Calculations on neutral titanium on the niobium site in Ti3NbCN3 (R3m) (relative to the pure elements, supercell of 32 atoms) with r2SCAN (remark: doubtful: it includes the strain energy of another functional's geometry) yield a formation enthalpy of -1.32 eV.
With PBE, we obtain for a neutral vacancy on the hafnium sublattice (site 1 of 2) in SnHf2SiO8 (Imm2) (relative to the pure elements, supercell of 24 atoms) (remark: doubtful: it includes the strain energy of another functional's geometry) a formation enthalpy of 15.69 eV.
Calculations on a neutral Te vacancy in rock-salt SnTe (Fm-3m) (32-atom cell, Sn-rich) with MACE-MPA-0 (machine-learned potential) yield a formation enthalpy of 1.13 eV.
Calculations on neutral palladium on the arsenic site (next to 6 Mn and 3 Pd) in MnPdAs (manganese palladium arsenide) (P31m) (relative to the pure elements, supercell of 27 atoms) with PBE yield a formation enthalpy of 0.43 eV.
With MACE-MPA-0 (machine-learned potential), we obtain for a neutral Ti-on-Nb antisite in TiNbC2 (R-3m) (28-atom cell, from the pure elements) a formation enthalpy of -0.67 eV.
With PET-MAD-S 1.6 (machine-learned potential), we obtain for neutral germanium on the silicon site (next to 1 C) in Si2CGe (R3m) (relative to the pure elements, supercell of 28 atoms) a formation enthalpy of 0.50 eV.
With PBEsol, we obtain for a neutral vacancy on the nitrogen sublattice (next to 3 Ti and 3 V) in Ti2VCN2 (P3m1) (relative to the pure elements, supercell of 24 atoms) a formation enthalpy of 1.89 eV.
Calculations on neutral interstitial fluorine in AlF3 (aluminum fluoride) (Pm-3m) (F-rich case, periodic cell with 32 atoms) with r2SCAN yield a formation enthalpy of 1.64 eV.
With TPSS, we obtain for neutral interstitial lithium in body-centered cubic lithium (relative to the pure elements, supercell of 54 atoms) (remark: doubtful: it includes the strain energy of another functional's geometry) a formation enthalpy of -0.02 eV.
Calculations on a neutral vacancy on the tellurium sublattice (6-fold site) in Sb4Se3Te3 (P-1) (relative to the pure elements, supercell of 30 atoms) with r²SCAN+D3(BJ) (remark: doubtful: it includes the strain energy of another functional's geometry) yield a formation enthalpy of 1.51 eV.
With revPBE+D3(BJ), we obtain for a neutral Al vacancy (next to 1 Al and 3 S) in a sheet of Al2SeS (36-atom cell, from the pure elements) (remark: doubtful: it includes the strain energy of another functional's geometry) a formation enthalpy of 2.33 eV.
With r²SCAN+D3(BJ)-ATM, we obtain for a neutral Ti vacancy in C54 TiGe2 (Fddd) (36-atom cell, Ge-rich) (remark: doubtful: it includes the strain energy of another functional's geometry) a formation enthalpy of 2.14 eV.
Calculations on a neutral vacancy on the oxygen sublattice (site 3 of 4) in Mg4GeSiO8 (P3m1) (relative to the pure elements, supercell of 28 atoms) with LDA (remark: doubtful: it includes the strain energy of another functional's geometry) yield a formation enthalpy of 4.62 eV.
Calculations on a neutral monovacancy (site 2 of 2) in dhcp aluminum (relative to the pure elements, supercell of 48 atoms) with r²SCAN+D4 (remark: doubtful) yield a formation enthalpy of 1.12 eV.
Calculations on a neutral vacancy on the selenium sublattice in Li2CSe3 (P63/mcm) (relative to the pure elements, supercell of 36 atoms) with PBE (remark: doubtful: a reported test of magnetic order or of stability may not show what is said of it) yield a formation enthalpy of -0.23 eV.
Calculations on neutral interstitial oxygen in MoN (molybdenum mononitride) (P63/mmc) (N-rich case, periodic cell with 32 atoms) with PBEsol yield a formation enthalpy of 3.13 eV.
Calculations on a neutral vacancy on the aluminum sublattice in InAlO3 (indium aluminum oxide) (R32) (relative to the pure elements, supercell of 40 atoms) with PBEsol yield a formation enthalpy of 11.90 eV.
With MACE-MPA-0+D3(BJ) (machine-learned potential), we obtain for a neutral vacancy on the titanium sublattice (site 2 of 2) in BaSrTi2O6 (BST50) (Cm) (relative to the pure elements, supercell of 30 atoms) a formation enthalpy of 14.15 eV.
With PBE, we obtain for neutral copper on the phosphorus site in enargite-type copper thiophosphate (relative to the pure elements, supercell of 32 atoms) a formation enthalpy of 1.16 eV.
With PBE, we obtain for a neutral O vacancy (site 7 of 8) in ZrTi2GeO8 (Pm) (24-atom cell, from the pure elements) a formation enthalpy of 5.85 eV.
With AM05, we obtain for a neutral vacancy on the tin sublattice in SnSi7 (tin silicide) (P-43m) (Sn-rich case, periodic cell with 32 atoms) (remark: doubtful: it includes the strain energy of another functional's geometry) a formation enthalpy of 3.27 eV.
Calculations on neutral interstitial carbon in Fe2CoNiB2 (iron cobalt nickel boride) (Fmm2) (relative to the pure elements, supercell of 36 atoms) with r2SCAN (remark: doubtful: it includes the strain energy of another functional's geometry) yield a formation enthalpy of 3.86 eV.
Calculations on neutral platinum on the iron site in Fe-Co-Pt-Ni compound FeCoPtNi (P4/mmm) (relative to the pure elements, supercell of 32 atoms) with PET-OMat-S (machine-learned potential) yield a formation enthalpy of 0.35 eV.
Calculations on a neutral vacancy on the sodium sublattice in thenardite (sodium sulfate) (relative to the pure elements, supercell of 42 atoms) with PBEsol yield a formation enthalpy of 4.62 eV.
Calculations on neutral cobalt on the tantalum site in Ta-Nb-Co compound TaNbCo4 (F-43m) (relative to the pure elements, supercell of 24 atoms) with PBE (remark: doubtful: it includes the strain energy of another functional's geometry) yield a formation enthalpy of 0.42 eV.
Calculations on a neutral As vacancy (site 2 of 7) in In5Al2As7 (Cm) (42-atom cell, from the pure elements) with MS2 (remark: doubtful: it includes the strain energy of another functional's geometry) yield a formation enthalpy of 2.70 eV.
With SevenNet-0 (machine-learned potential), we obtain for a neutral Sn-on-Ag antisite (site 5 of 8) in Ag12Sn3Sb (Pmm2) (32-atom cell, from the pure elements) a formation enthalpy of 0.34 eV.
Calculations on a neutral vacancy on the nitrogen sublattice in TaN (tantalum nitride) (P-6m2) (N-rich chemical potentials, 36 atoms per supercell, biaxial ε_∥ = -2.4% in (0001)) with SevenNet-0 (machine-learned potential) yield a formation enthalpy of 3.26 eV.
In the lab, C (graphite, P63/mmc) shows a vacancy formation energy of 7 eV. With r2SCAN, we obtain for a neutral monovacancy in C (carbon) (I41/amd) (referenced to the elemental phases, 32 atoms per supercell, biaxial ε_∥ = -1% in (001)) (remark: doubtful: it includes the strain energy of another functional's geometry) a formation enthalpy of 6.49 eV.
Calculations on a neutral vacancy on the magnesium sublattice in Mg2HgZnO4 (magnesium mercury zinc oxide) (Amm2) (relative to the pure elements, supercell of 32 atoms) with PBE yield a formation enthalpy of 7.37 eV.
With SevenNet-0 (machine-learned potential), we obtain for neutral cadmium on the zinc site in MgCd2ZnS4 (magnesium cadmium zinc sulfide) (P3m1) (referenced to the elemental phases, 32 atoms per supercell, biaxial ε_∥ = +0.5% in (0001)) a formation enthalpy of 0.29 eV.
With PBEsol, we obtain for neutral interstitial helium in Sc4Ir7Si6 (scandium iridium silicide) (Im-3m) (relative to the pure elements, supercell of 34 atoms) a formation enthalpy of 2.56 eV.